1. orthorhombic PdGe, Ti as a dilute alloying solute: r2SCAN (remark: it replaces Pd) heat of solution at saturation 0.84 eV, change of volume 1.8 Å³ per solute atom
2. Sc7Te (Cmcm, orthorhombic), (001) surface plane, terminated by a half layer of ScTe over Sc: r2SCAN outer atoms move out from slab middle (Sc) -0.45 Å, outer atoms move out from slab middle (Te) 0.03 Å
3. BaCr2As2 (I4/mmm, tetragonal), (103) surface plane, terminated by Cr over As: r2SCAN surface energy 0.74 J/m²
4. BaSb2B2O7 (R32, rhombohedral), substitutional tin impurity at the antimony site: HSE06 transition level above valence band (+1/0) 1.15 eV, transition level below conduction band (+1/0) 2.44 eV, transition level above valence band (0/-1) 1.30 eV, transition level below conduction band (0/-1) 2.29 eV
5. Gd0.75Er0.25VO4 (I41/amd), random alloy: r2SCAN formation energy -3.27 eV per atom
6. Sr2YTaO6 (P21/c, monoclinic), (001) surface plane, terminated by 2 O over YTa, from the bulk band edges: HSE06 ionization energy 6.59 eV
7. beta-MgMoO4, substitutional nitrogen impurity at the oxygen site, Wyckoff position 4i (0.14, 0, 0.04), at the chemical potential limit that most favours the defect: r2SCAN with HSE06 band edges formation energy with Fermi level in mid gap 3.30 eV
8. Ta2W2O11 (R-3m, rhombohedral): r2SCAN+rVV10 volume 15.3 Å³ per atom
9. PdF4 (Fdd2, orthorhombic), (010) surface plane, terminated by a half layer of F over a half layer of F and Pd: r2SCAN (remark: The electron affinity lies outside the usual range, so it may be wrong) filled surface states above valence top 0.68 eV, empty surface states below conduction bottom 0.14 eV, tensile surface stress averaged over directions 0.8 N/m
10. Ca2LaNbO6 (Pc, monoclinic), lanthanum on the calcium site, 2a site, fractional coordinates 0, 0.19, 0, growth limit where the defect forms most readily: r2SCAN with HSE06 band edges (remark: further charges may be stable) formation energy with Fermi level in mid gap -1.47 eV
11. Y0.5La0.5CoO3 (Pnma), random alloy: r2SCAN+U mean sizes of spin moments in atomic spheres (Co) 2.90 μB, mean sizes of spin moments in atomic spheres (O) 0.06 μB
12. Ti2FeNiSb2 (R3m, rhombohedral), (10-11) surface plane, terminated by Ti over Sb and Fe, from the bulk band edges: HSE06 electron affinity 2.57 eV
13. TiB (Pnma, orthorhombic), (101) surface plane, terminated by Ti over Ti and B: r2SCAN outer atoms move out from slab middle (Ti) -0.20 Å
14. CuZnTi(PO4)3 (R3c), neutral Zn vacancy, Zn-rich: r2SCAN formation energy 6.23 eV
15. C15 EuRh2, (311) surface plane, terminated by a half layer of Rh over Eu: r2SCAN work function 3.41 eV
16. AlV3O9 (C2/c, monoclinic), (10-1) surface plane, terminated by O over O, from the bulk band edges: r2SCAN electron affinity 6.53 eV
17. C6H6N4O3Pb (P-1, triclinic), substitutional sulfur impurity at the oxygen site, Wyckoff site 2i, x = 0.19, y = 0.34, z = 0.51: r2SCAN+rVV10 with HSE06 band edges (remark: further charges may be stable) zero phonon line (electron capture at charge +1) 2.89 eV, relaxation energy (electron capture at charge +1) 1.02 eV, mean phonon energy (electron capture at charge +1) 63 meV, classical barrier to nonradiative capture (electron capture at charge +1) 0.85 eV, emission peak if radiative (electron capture at charge +1) 1.86 eV, emission width at 300 K (electron capture at charge +1) 0.65 eV
18. m-HfO2, oxygen-silicon pair (O_i–Si_Hf): r2SCAN binding energy (positive if they attract) (Si_Hf(0) + O_i(+1) → Si_Hf–O_i(+1)) 1.07 eV, binding energy (positive if they attract) (Si_Hf(0) + O_i(0) → Si_Hf–O_i(0)) 0.86 eV, binding energy (positive if they attract) (Si_Hf(0) + O_i(-2) → Si_Hf–O_i(-2)) 0.98 eV
19. InAlP2 (P-4m2, tetragonal), substitutional cerium impurity at the indium site: r2SCAN with HSE06 band edges unpaired electrons (charge +1) 0.00, unpaired electrons (charge 0) 1
20. ZnGa3ON3 (P1, triclinic), gallium-site vacancy, at (0.5, 0.0, 0.51), Wyckoff 1a: r2SCAN with HSE06 band edges (remark: further charges may be stable) transition level above valence band (-1/-2) 2.08 eV, transition level below conduction band (-1/-2) 0.53 eV
21. Ni2PTe2 (P63/mmc, hexagonal): r2SCAN+rVV10 formation energy -0.27 eV per atom
22. Nb6RhPd (Pm-3, cubic), (111) surface plane, terminated by 3 Nb over Rh: r2SCAN work function 3.75 eV
23. orthorhombic Y2W3O12 (Pbcn, orthorhombic), hydrogen interstitial: r2SCAN with HSE06 band edges transition level above valence band (+1/-1) 4.34 eV, transition level below conduction band (+1/-1) 1.81 eV
24. Ca2GaNbO6 (C2/m, monoclinic), (111) surface plane, terminated by a half layer of O over a half layer of O and O, from the bulk band edges: HSE06 ionization energy 7.93 eV
25. ZrSiO4 (I41/amd, tetragonal), nitrogen-lanthanum pair (N_O–La_Zr): HSE06 transition level above valence band (+1/0) 1.51 eV, transition level below conduction band (+1/0) 4.94 eV, transition level above valence band (0/-1) 2.06 eV, transition level below conduction band (0/-1) 4.40 eV, transition level above valence band (-1/-2) 2.91 eV, transition level below conduction band (-1/-2) 3.54 eV
26. ZrFe6Ge4 (R-3m, rhombohedral), (0001) surface plane, terminated by Ge over 3 Fe: r2SCAN tensile surface stress averaged over directions 3.2 N/m
27. Be2Ge2As3P (C2, monoclinic), (11-1) surface plane, terminated by GeAs over BeAs, from the bulk band edges: r2SCAN electron affinity 4.35 eV
28. Ba3Y2O6 (I4/mmm, tetragonal), substitutional potassium impurity at the barium site, on the 4e position, fractional coordinates 0, 0, 0.18: r2SCAN with HSE06 band edges emission width at 300 K (electron capture at charge 0) 0.57 eV
29. Cd2ZnSe2S (Cmc21), Cd and Zn on each other's sites, charge: 0: r2SCAN+rVV10 energy to exchange two nearby atoms 0.17 eV
30. ThCr2Si2-type PrCo2P2: r2SCAN (remark: 4f levels left out) theoretical band gap 0.00 eV
31. monoclinic Ga2O3, tin-fluorine pair (Sn_Ga–F_O): r2SCAN transition level above valence band (+2/0) 2.91 eV
32. In2GaF5 (C2/c, monoclinic): r2SCAN+rVV10 exfoliation energy 16.3 meV/Å², exfoliation energy 37 meV/atom, exfoliation energy from a better stacking 20.3 meV/Å², layer ionisation energy 5.69 eV, layer electron affinity 2.30 eV